First-principles data

Task: estimate the DFT-PBEsol result for Co5GaB2 (Immm, orthorhombic).
Answer: longitudinal speed of sound in a polycrystal 6.639 km/s, transverse speed of sound in a polycrystal 3.425 km/s and elastic Debye temperature 538.5 K